LiCa4Ni3H12 in Im-3m was studied in r2SCAN, where its mass density equals 3.34 g/cm^3, its energy relative to the most stable decomposition products equals 23 meV atom⁻¹, its atomisation energy per atom equals 3.11 eV/atom and its electronic DOS g(EF) equals 0.19 per eV per atom. Within r2SCAN+rVV10, RuSeSi in Pmn2_1 is found to have a ΔHf of -0.43 eV/atom. Within r2SCAN, BeCo2Ir2Ti2Zn in R-3m is found to have a magnetic moment of 0.00 μ_B/atom. SrCuPF in P4/mmm was studied in r2SCAN+rVV10, where its V/N equals 16.6 Å³ per atom. silver metagermanate in P2_12_12_1 (temperature: 300) was studied in HSE06, where its lattice contribution to the thermal conductivity at 300 K, maximum over all directions (Boltzmann transport, HSE06) equals 1.40 W/(m·K), its mean lattice contribution to the thermal conductivity at 300 K with all elements monoisotopic (Boltzmann equation, HSE06) equals 1.18 W/(m·K), its 4-phonon scattering normalised by total scattering for heat-transporting modes at 300 K (phonon Boltzmann equation, HSE06 hybrid DFT) equals 14.7 %, its phonon mean-free-path at a normalised accumulated thermal conductivity of 0.5 at 300 K (Peierls–Boltzmann equation, HSE06) equals 8.3 nm, its phonon thermal conductivity along a at 300 K from the BTE with HSE06 force constants equals 1.40 W/(m·K) and its phononic thermal conductivity κph parallel to the crystallographic b axis at 300 K from the BTE at the HSE06 level equals 0.89 W/(m·K). CrIr2V3O12 in Imm2 was studied in r2SCAN+U, where its largest atomic magnetic moment equals 2.40 μB, its μ_0M_s equals 0.00 T and its FM stabilisation energy against the most favourable competing order equals -2 meV per magnetic atom. HfOs2Sc in Fm-3m was studied in r2SCAN, where its mass density equals 15.02 g/cm^3, its energy relative to the most stable decomposition products equals 11 meV atom⁻¹, its atomisation energy per atom equals 7.27 eV/atom and its electronic DOS g(EF) equals 0.58 per eV per atom. Within r2SCAN+rVV10, the (001) facet of GaIn3LiP3STe in Imm2 is found to have a γ_surf of 0.51 J/m2. AsLaPd in P6_3/mmc was studied in r2SCAN, where its magnetic moment equals 0.00 μ_B/atom. Within r2SCAN+rVV10, AsTe3Tl3 in P2_13 (temperature: 300) is found to have a lattice contribution to the c-axis thermal conductivity at 300 K from Boltzmann transport theory at the r2SCAN level of 0.23 W/(m·K). Within r2SCAN, the (001) facet of NbSeTi2 in P4/nmm is found to have an E_vac − EF of 4.23 eV. BaMg2Zn4 in I4/mmm was studied in r2SCAN, where its shear modulus equals 15 GPa and its Young's modulus (Y) equals 40 GPa. ordered CdAs0.5P0.5 in P2_12_12_1 (temperature: 300) was studied in r2SCAN+rVV10, where its r2SCAN Boltzmann-transport lattice thermal conductivity κl along the best-conducting direction at 300 K equals 1.82 W/(m·K), its κL (avg., isotopically pure, 300 K, r2SCAN-BTE) equals 1.65 W/(m·K), its 4ph scattering rate Γ_4ph normalised by the total rate for heat-carrying modes at 300 K (BTE with r2SCAN force constants) equals 12.9 %, its phonon MFP at 50% of cumulative κL at 300 K from the Boltzmann transport equation with r2SCAN equals 64.7 nm, its κph,a (300 K, r2SCAN BTE) equals 1.47 W/(m·K) and its r2SCAN lattice thermal conductivity κL in the b direction at 300 K from the phonon Boltzmann equation equals 1.63 W/(m·K). Within strained cells' levels (r2SCAN, without spin-orbit coupling), Ga12K4P10Zn in I-43m (temperature: 900, bands: hse06, carriers: electrons, doping: 19) is found to have an electron DP constant of 1.7 eV. PaOsSb in F-43m was studied in r2SCAN, where its V/N equals 23.7 Å³ per atom. Within r2SCAN, Ba2BiHfO6 in Fm-3m is found to have a r.m.s. velocity on the Fermi surface of 4.38 10⁵ m/s, a plasma frequency for light polarized along a of 2.69 eV, a plasma energy along the b direction of 2.69 eV and a Drude plasma frequency for E ∥ c of 2.69 eV.